According to TASK on r2SCAN geometries, heavily Cd-doped InAlP$_{2}$ (P-4m2) with 3.12% substitution on the Al sublattice (3.4×10²⁰ cm⁻³) (ordered alloy supercell, periodic charge-neutral doping, pristine r2SCAN lattice constants, SOC not included) (remark: not checked against measurements) has an E$_{v}$(doped) − E$_{v}$(undoped) for the lowest sublevel of the split edge of -0.345 eV, a weight of the lowest split VBM level in the spectral function of 9 %, a doping-induced shift of the second-lowest sublevel of the split valence band edge of 0.065 eV and a spectral weight of the second-lowest sublevel of the split valence band edge of 89 %.

According to TASK on r2SCAN geometries, heavily V-doped Si$_{3}$Ge (P-4m2) with 2.08% substitution on the Si sublattice (7.5×10²⁰ cm⁻³) (ordered (non-random) alloy, ordered array of neutral dopants, site adjacent to 2 Si and 2 Ge atoms, undoped-host r2SCAN cell, site point group C2v, SOC off) (remark: not checked against measurements; another form is close in energy, and other methods may prefer it) has a shift of the lowest majority-spin VBM-derived level upon doping of -0.262 eV, a spectral weight of the lowest majority-spin VBM-derived level of 78 %, an energy shift on doping of the second-lowest component of the split valence band maximum in the majority-spin channel of 1.158 eV, a share of the valence-band-edge spectral weight in its second-lowest split component (majority spin) of 10 %, a ΔE of the third-lowest VBM-derived level on doping, majority spin of 1.303 eV and a SW of the third-lowest valence-band-edge sublevel, majority spin of 9 %.

According to TASK on r2SCAN geometries, Zn$_{2}$SnO$_{4}$ (P$_{4122}$) with 3.12% of the O sites occupied by H (1.5×10²¹ cm⁻³) (neutral dopants in a periodic supercell, site with 3 Zn and 1 Sn neighbours, lattice fixed at the undoped host's r2SCAN values, site symmetry 1, without spin-orbit coupling) (remark: not checked against measurements) has an E$_{v}$(doped) − E$_{v}$(undoped) for the lowest sublevel of the split edge of -0.072 eV, a weight of the lowest split VBM level in the spectral function of 22 %, a doping-induced shift of the second-lowest sublevel of the split valence band edge of 0.008 eV and a spectral weight of the second-lowest sublevel of the split valence band edge of 54 %.

According to DFT-r2SCAN, Zn2SnO4 (P4122) with Zr on 12.5% of the Zn sites (3.1×10²¹ cm⁻³) (periodic array of neutral dopants, site beside 4 O, at the undoped r2SCAN lattice, site symmetry 1, no spin-orbit coupling) (remark: not checked against measurements; the host is distorted throughout the cell; another form is close in energy, and other methods may prefer it) has an E$_{v}$(doped) − E$_{v}$(undoped) for the lowest sublevel of the split edge of -0.225 eV, a weight of the lowest split VBM level in the spectral function of 16 %, a doping-induced shift of the second-lowest sublevel of the split valence band edge of -0.042 eV, a spectral weight of the second-lowest sublevel of the split valence band edge of 21 %, a third-lowest valence band edge sublevel shift on doping of 0.029 eV and a SW of the third-lowest valence-band-edge sublevel of 28 %.

At the HSE06 on r2SCAN geometries level, O-doped AlSb (F-43m, 6.25% of Sb sites substituted, 1.1×10²¹ cm⁻³) (dopants neutral and periodically arranged, cell fixed at undoped r2SCAN+rVV10, Wyckoff site symmetry 3m, no SOC) (remark: not checked against measurements) shows a shift of the lowest majority-spin VBM-derived level upon doping of -0.215 eV, a spectral weight of the lowest majority-spin VBM-derived level of 9 %, an energy shift on doping of the second-lowest component of the split valence band maximum in the majority-spin channel of -0.081 eV, a share of the valence-band-edge spectral weight in its second-lowest split component (majority spin) of 50 %, a ΔE of the third-lowest VBM-derived level on doping, majority spin of 0.063 eV and a SW of the third-lowest valence-band-edge sublevel, majority spin of 17 %.

At the r2SCAN on r2SCAN+rVV10 geometries level, As-doped 2H-MoTe$_{2}$ (P63/mmc) with 1.56% of Te sites substituted (4.1×10²⁰ cm⁻³) (neutral dopants periodically arranged in the layered bulk, cell fixed to the undoped r2SCAN+rVV10 one, spin-orbit interaction omitted) (remark: not checked against measurements) shows a minority-spin VB edge shift (doped − undoped), lowest split level of -0.319 eV, a lowest E$_{v}$ sublevel spectral weight (minority spin) of 14 %, a ΔE on doping, 2nd-lowest split VBM level (minority spin) of 0.100 eV and a spectral weight of the second-lowest-energy component of the split valence band maximum in the minority-spin channel of 84 %.

According to TASK on r2SCAN+rVV10 geometries, 2H-WSe2 (P63/mmc) with Si on 2.08% of the Se sites (6.7×10²⁰ cm⁻³) (bulk layered crystal, periodic array of neutral dopants, at the undoped r2SCAN+rVV10 lattice, no spin-orbit coupling) (remark: not checked against measurements) has an E$_{v}$(doped) − E$_{v}$(undoped) for the lowest sublevel of the split edge of -0.070 eV, a weight of the lowest split VBM level in the spectral function of 88 %, a doping-induced shift of the second-lowest sublevel of the split valence band edge of 0.917 eV and a spectral weight of the second-lowest sublevel of the split valence band edge of 10 %.

At the DFT-r2SCAN level, GaAs (F-43m) with F on 6.25% of the As sites (1.4×10²¹ cm⁻³) (periodically arranged neutral dopants, cell fixed to the undoped r2SCAN one, site point group mm2, spin-orbit interaction omitted) (remark: not checked against measurements; the host is distorted throughout the cell) shows an E$_{v}$(doped) − E$_{v}$(undoped) for the lowest sublevel of the split edge of -0.299 eV, a weight of the lowest split VBM level in the spectral function of 47 %, a doping-induced shift of the second-lowest sublevel of the split valence band edge of 0.012 eV and a spectral weight of the second-lowest sublevel of the split valence band edge of 27 %.